Calculations on the (110) surface of TiNbCN (space group P4/mmm) (6.5 Å film) with DFT-PBEsol yield a density of states within about 0.2 eV of the Fermi level of 0.397 states/eV per atom.
Calculations on a film, in (0001) orientation, of Zr3Al (thickness t ≈ 10 Å) with DFT (r2SCAN) yield a density of states within about 0.2 eV of the Fermi level of 1.438 states/eV per atom.
Calculations on a sheet of CuSnO2 (space group P4mm) (2 layers) with vdW-DF-cx yield a density of states within about 0.2 eV of the Fermi level of 0.388 states/eV per atom.
With DFT-PBEsol, we obtain for the Fe2As(100) surface (space group P4/nmm) (7.1-Å-thick slab) a density of states within about 0.2 eV of the Fermi level of 1.070 states/eV per atom, a spin polarisation near the Fermi level of -47.33 % and a largest spin moment on one atom of 2.477 μB.
Calculations on the B2 BeNi(110) surface (7.3-Å-thick slab) with r2SCAN+rVV10 yield a density of states within about 0.2 eV of the Fermi level of 0.452 states/eV per atom.
With PBE+D3, we obtain for a sheet of CuSe (space group Pmmn) (2 layers) a density of states within about 0.2 eV of the Fermi level of 0.424 states/eV per atom.
Calculations on the alpha-WC(11-20) surface (10.2-Å-thick slab) with DFT-PBE yield a density of states within about 0.2 eV of the Fermi level of 0.370 states/eV per atom.
With DFT (r2SCAN), we obtain for the LaAu(010) surface (space group Cmcm) (22.7-Å-thick slab) a density of states within about 0.2 eV of the Fermi level of 0.805 states/eV per atom.
With DFT-PBE, we obtain for a film, in (001) orientation, of RuPt4 (thickness ≈ 14 Å, indexed as {110} in the underlying cubic cell, Au substituted for the outermost Pt) a density of states within about 0.2 eV of the Fermi level of 1.209 states/eV per atom.
Calculations on B2 ScAg (space group Pm-3m) with DFT-PBE yield a density of states within about 0.2 eV of the Fermi level of 0.860 states/eV per atom and a mean Fermi velocity of 4.311 10⁵ m/s.
Calculations on W3Mo (space group Cmmm) with DFT-PBE yield a density of states within about 0.2 eV of the Fermi level of 0.495 states/eV per atom.
With WC, we obtain for the InC(0001) surface (space group P63/mmc) (5.0-Å-thick slab) a density of states within about 0.2 eV of the Fermi level of 0.706 states/eV per atom.
With DFT (LDA), we obtain for the TiAg3(111) surface (space group Pm-3m) (4.7-Å-thick slab) a density of states within about 0.2 eV of the Fermi level of 1.242 states/eV per atom, a spin polarisation near the Fermi level of 51.97 % and a largest spin moment on one atom of 1.025 μB.
With DFT-PBEsol, we obtain for the (010) surface of Pt2GeSi (space group P21/m) (5.5 Å film) a density of states within about 0.2 eV of the Fermi level of 0.447 states/eV per atom.
With WC, we obtain for the Ti2PtAu(110) surface (space group P4/mmm) (4.0-Å-thick slab) a density of states within about 0.2 eV of the Fermi level of 1.696 states/eV per atom.
Calculations on the Ta2Si(101) surface (space group I4/mcm) (7.9-Å-thick slab) with DFT-PBE yield a density of states within about 0.2 eV of the Fermi level of 0.815 states/eV per atom.
Calculations on the AuCu3Sn4(010) surface (space group C2/m) (10.5-Å-thick slab) with WC yield a density of states within about 0.2 eV of the Fermi level of 0.355 states/eV per atom.
With revPBE, we obtain for the Li4RhH4(001) surface (space group I4/m) (6.0-Å-thick slab) a density of states within about 0.2 eV of the Fermi level of 0.156 states/eV per atom.
Calculations on the Au(111) surface (space group Im-3m) (7.5-Å-thick slab) with DFT-PBE yield a density of states within about 0.2 eV of the Fermi level of 0.307 states/eV per atom.
With BLYP, we obtain for the bcc Fe(110) surface (4.0-Å-thick slab) a density of states within about 0.2 eV of the Fermi level of 1.271 states/eV per atom, a spin polarisation near the Fermi level of -70.14 % and a largest spin moment on one atom of 2.731 μB.
Calculations on the Fe2GeSi(100) surface (space group P21) (4.6-Å-thick slab) with DFT-PBE yield a density of states within about 0.2 eV of the Fermi level of 0.666 states/eV per atom, a spin polarisation near the Fermi level of -31.42 % and a largest spin moment on one atom of 2.029 μB.
With DFT (r2SCAN), we obtain for the (11-20) surface of IrPtAu2 (space group P-6m2) (8.3 Å film) (remark: doubtful) a density of states within about 0.2 eV of the Fermi level of 1.047 states/eV per atom.
Calculations on W2Mo (space group Cmme) with DFT-PBEsol yield a density of states within about 0.2 eV of the Fermi level of 0.511 states/eV per atom.
Calculations on the CrNb2CN2(001) surface (space group Immm) (18.4-Å-thick slab) with DFT-PBE yield a density of states within about 0.2 eV of the Fermi level of 0.450 states/eV per atom, a spin polarisation near the Fermi level of 10.75 % and a largest spin moment on one atom of 2.329 μB.
With DFT-PBEsol, we obtain for the LaIrGe3(100) surface (space group I4mm) (8.9-Å-thick slab) a density of states within about 0.2 eV of the Fermi level of 0.451 states/eV per atom.
With vdW-DF-cx, we obtain for HfTa2C3 (space group I4/mmm) a density of states within about 0.2 eV of the Fermi level of 0.292 states/eV per atom.
Calculations on the AuSn2(111) surface (space group Fm-3m) (11.6-Å-thick slab) with revPBE yield a density of states within about 0.2 eV of the Fermi level of 0.406 states/eV per atom.
With DFT (r2SCAN), we obtain for the AgCuAl(100) surface (space group Imm2) (9.1-Å-thick slab) a density of states within about 0.2 eV of the Fermi level of 0.374 states/eV per atom.
With r2SCAN+SOC, we obtain for the bcc Mo(110) surface (6.7-Å-thick slab) a density of states within about 0.2 eV of the Fermi level of 0.912 states/eV per atom.
With optB88-vdW, we obtain for the Pt3Hg(111) surface (space group Pm-3m) (11.5-Å-thick slab) a density of states within about 0.2 eV of the Fermi level of 1.013 states/eV per atom.
With DFT (r2SCAN), we obtain for the TaRu(11-20) surface (space group R-3m) (8.7-Å-thick slab) a density of states within about 0.2 eV of the Fermi level of 0.977 states/eV per atom.
With DFT-PBEsol, we obtain for the Mg3Bi(111) surface (space group Pm-3m) (15.8-Å-thick slab) (remark: doubtful) a density of states within about 0.2 eV of the Fermi level of 0.463 states/eV per atom.